{"formula": "trigonal K2BaTa3O9", "sg": "P-3m1, trigonal", "case": "Nb-on-Ta substitution (site 2 of 2), 1 out of 6", "xc": "HISS", "average DOS within approximately ±0.4 eV of the Fermi level [states/eV per atom]": 0.130}
{"formula": "hexagonal Ca3ZnAl3Ge2", "sg": "P-62m, hexagonal", "case": "neutral Al on the Ge site, 27-atom supercell", "xc": "OFR2", "average DOS within approximately ±0.4 eV of the Fermi level [states/eV per atom]": 0.300}
{"formula": "tetragonal V2MoFe", "sg": "P4/mmm, tetragonal", "xc": "HSE12", "remark": "doubtful: the average over energy may be far from the value at the Fermi level itself, and can even change the other way", "average DOS within approximately ±0.4 eV of the Fermi level [states/eV per atom]": 0.286}
{"formula": "Ca2PtPdSn4", "sg": "Amm2", "case": "neutral Pd vacancy, 32-atom cell", "xc": "HSE06", "average DOS within approximately ±0.4 eV of the Fermi level [states/eV per atom]": 0.300}
{"formula": "RhNiP", "sg": "P4/nmm", "xc": "LDA", "average DOS within approximately ±0.4 eV of the Fermi level [states/eV per atom]": 0.217}
{"formula": "monoclinic CoPt4Ni3", "sg": "C2/m, monoclinic", "xc": "HSE06", "average DOS within approximately ±0.4 eV of the Fermi level [states/eV per atom]": 0.305, "DOS spin polarization near EF [%]": -9.18, "largest local magnetic moment (spin contribution) [Bohr magnetons]": 2.228}
{"formula": "monoclinic Au2Ag8In", "sg": "C2/m, monoclinic", "xc": "HSE06", "average DOS within approximately ±0.4 eV of the Fermi level [states/eV per atom]": 0.229}
{"formula": "triclinic La4InCl5", "sg": "P-1, triclinic", "case": "Se-on-Cl substitution (site 2 of 3), 1 out of 20", "xc": "HSE06", "average DOS within approximately ±0.4 eV of the Fermi level [states/eV per atom]": 0.311}
{"formula": "tetragonal HfZr4N4", "sg": "I4/m, tetragonal", "xc": "PBEsol", "average DOS within approximately ±0.4 eV of the Fermi level [states/eV per atom]": 0.397}
{"formula": "trigonal La3NiIn5", "sg": "P31m, trigonal", "case": "neutral In vacancy (9-fold site), 27-atom supercell", "xc": "PBEsol", "average DOS within approximately ±0.4 eV of the Fermi level [states/eV per atom]": 0.623}
{"formula": "tetragonal Au2Ag3", "sg": "I4/mmm, tetragonal", "case": "Pt-on-Ag substitution (next to 4 Ag and 8 Au), 1 out of 15", "xc": "vdW-DF3-opt1", "average DOS within approximately ±0.4 eV of the Fermi level [states/eV per atom]": 0.270}
{"formula": "tetragonal Pt3Al", "sg": "P4/mbm, tetragonal", "case": "vanadium-on-Al substitution, 1 out of 8", "xc": "PBEsol", "average DOS within approximately ±0.4 eV of the Fermi level [states/eV per atom]": 0.548}
{"formula": "Ca2Ni4InSb3", "sg": "P-4m2", "case": "neutral Ni vacancy (site 1 of 3), 30-atom cell", "xc": "HSE06", "average DOS within approximately ±0.4 eV of the Fermi level [states/eV per atom]": 0.404}
{"formula": "CrCuAl2", "sg": "P4/mmm", "case": "Fe substituting for Cr, 1 in 8", "xc": "r2SCAN", "average DOS within approximately ±0.4 eV of the Fermi level [states/eV per atom]": 0.432, "DOS spin polarization near EF [%]": 14.14, "M_tot per cell [Bohr magnetons]": 20.41, "largest local magnetic moment (spin contribution) [Bohr magnetons]": 2.927}
{"formula": "rhombohedral platinum diselenide", "sg": "R-3m, rhombohedral", "case": "Rh-on-Pt substitution, 1 out of 8", "xc": "rVV10", "average DOS within approximately ±0.4 eV of the Fermi level [states/eV per atom]": 0.239}
{"formula": "orthorhombic Ti5Ge3", "sg": "Fmmm, orthorhombic", "xc": "PBEsol", "average DOS within approximately ±0.4 eV of the Fermi level [states/eV per atom]": 1.016}
{"formula": "FeSi2", "sg": "P4/mmm", "xc": "LDA", "average DOS within approximately ±0.4 eV of the Fermi level [states/eV per atom]": 0.414}
{"formula": "rhombohedral Ti3AlC", "sg": "R-3m, rhombohedral", "case": "Cl-on-C substitution, 1 out of 7", "xc": "BEEF-vdW", "average DOS within approximately ±0.4 eV of the Fermi level [states/eV per atom]": 0.888}
{"formula": "tetragonal Y2IrNi3Ga4", "sg": "P-4m2, tetragonal", "xc": "LDA", "average DOS within approximately ±0.4 eV of the Fermi level [states/eV per atom]": 0.611}
{"formula": "monoclinic Sr3Ag9In2", "sg": "C2/m, monoclinic", "xc": "rMS-RPBEl", "average DOS within approximately ±0.4 eV of the Fermi level [states/eV per atom]": 0.415}
{"formula": "orthorhombic Pd5Au2Cu", "sg": "Pbam, orthorhombic", "xc": "SCAN+rVV10", "average DOS within approximately ±0.4 eV of the Fermi level [states/eV per atom]": 1.042}
{"formula": "CsCl-type cobalt monosilicide", "sg": "Pm-3m, cubic", "case": "Ti-on-Co substitution, 6.25% Ti-doped", "xc": "v2-sregTM", "average DOS within approximately ±0.4 eV of the Fermi level [states/eV per atom]": 0.475, "DOS spin polarization near EF [%]": -31.11, "M_tot per cell [Bohr magnetons]": 10.46, "largest local magnetic moment (spin contribution) [Bohr magnetons]": 0.825}
{"formula": "hexagonal Pd3Au3Ga2", "sg": "P-62m, hexagonal", "case": "Li-on-Pd substitution, 1 out of 9", "xc": "EV93", "average DOS within approximately ±0.4 eV of the Fermi level [states/eV per atom]": 0.372}
{"formula": "tetragonal NbMo4Pt2Cu", "sg": "P-4m2, tetragonal", "case": "Ag-on-Cu substitution, 1 out of 4", "xc": "r²SCAN+rVV10", "average DOS within approximately ±0.4 eV of the Fermi level [states/eV per atom]": 0.730}
{"formula": "tetragonal TiAu3Zn2", "sg": "P4/mmm, tetragonal", "case": "Li-on-Zn substitution, 1 out of 8", "xc": "r²SCAN+D3(BJ)-ATM", "average DOS within approximately ±0.4 eV of the Fermi level [states/eV per atom]": 0.428, "DOS spin polarization near EF [%]": 16.05, "M_tot per cell [Bohr magnetons]": 4.178, "largest local magnetic moment (spin contribution) [Bohr magnetons]": 0.907}
{"formula": "monoclinic Sc6Te3SeS2", "sg": "C2/m, monoclinic", "case": "Cl-on-S substitution, 16.7% Cl-doped", "xc": "r²SCAN+SOC", "average DOS within approximately ±0.4 eV of the Fermi level [states/eV per atom]": 0.414}
{"formula": "monoclinic ZrTiTe4", "sg": "P2/m, monoclinic", "case": "Fe-on-Ti substitution, 1 out of 4", "xc": "LDA", "average DOS within approximately ±0.4 eV of the Fermi level [states/eV per atom]": 0.569, "DOS spin polarization near EF [%]": -7.44, "M_tot per cell [Bohr magnetons]": 2.83, "largest local magnetic moment (spin contribution) [Bohr magnetons]": 2.615}
{"formula": "hexagonal VMoIr6", "sg": "P-6m2, hexagonal", "xc": "HISS", "average DOS within approximately ±0.4 eV of the Fermi level [states/eV per atom]": 0.386}
{"formula": "FeSi-type PdAl", "case": "Zn-on-Pd substitution, 1 out of 16", "xc": "r2SCAN", "average DOS within approximately ±0.4 eV of the Fermi level [states/eV per atom]": 0.160}
{"formula": "hexagonal Hf3PtCu2Zn3", "sg": "P-62m, hexagonal", "case": "Cd-on-Zn substitution, 16.7% Cd-doped", "xc": "PBEsol", "average DOS within approximately ±0.4 eV of the Fermi level [states/eV per atom]": 0.680}
{"formula": "cubic FePt6Cu", "sg": "Fm-3m, cubic", "case": "neutral Fe on the Cu site, 32-atom supercell", "xc": "TM", "remark": "not the ground state", "average DOS within approximately ±0.4 eV of the Fermi level [states/eV per atom]": 0.886, "DOS spin polarization near EF [%]": -16.65, "largest local magnetic moment (spin contribution) [Bohr magnetons]": 3.338}
{"formula": "tetragonal Ti2Ir2In", "sg": "P4/mbm, tetragonal", "case": "neutral Ir vacancy, 40-atom supercell", "xc": "mBEEF", "average DOS within approximately ±0.4 eV of the Fermi level [states/eV per atom]": 0.624}